First-principles data

| Compound | System | Functional | Remark | Mean bond distance between the cadmium atom and its first neighbours [Å] | Distance of Cd from the ideal lattice position [Å] | Mean NN distance d$_{NN}$ of the replaced atom (undoped host) [Å] |
|---|---|---|---|---|---|---|
| Cd-doped SiGe (F-43m, 7.3×10²⁰ cm⁻³, 3.12% of Si sites substituted) | ordered alloy, periodic array of neutral dopants, at the undoped r2SCAN lattice, site symmetry -43m | r2SCAN | not checked against measurements | 2.543 | 0.00 | 2.402 |
| Cd-doped AlP (F-43m, 3.8×10²⁰ cm⁻³, 1.56% of Al sites substituted) | periodic array of neutral dopants, at the undoped r2SCAN lattice, site symmetry -43m | r2SCAN | not checked against measurements | 2.521 | 0.00 | 2.372 |